DFT results

the fifth intermediate in the aqueous cleavage of the B-N bond of B(NH2)2-NHB(NH2)2 (a cluster model of boron nitride) by acid hydrolysis with H3O⁺, 3 further explicit waters, etchant at 1 mol/L, associative path; at this point: adduct; ωB97M-V/SMD//B3LYP-D4; B-N Wiberg bond order (bond to the leaving group) 0.63; intrinsic atomic orbital charge on the central B 0.81 e; intrinsic atomic orbital charge on the leaving N -0.71 e; B-O Wiberg bond order (new bond) 0.92
fourth transition state in the aqueous cleavage of the B-N bond of B(NH2)2-NHB(NH2)2 (a cluster model of boron nitride) by H3PO4, 3 further explicit waters, etchant at 1 mol/L, associative path; at this point: B-N breaks; ωB97M-V/SMD//B3LYP-D4; B-N Wiberg bond order (bond to the leaving group) 0.20; intrinsic atomic orbital charge on the central B 0.82 e; intrinsic atomic orbital charge on the leaving N -0.80 e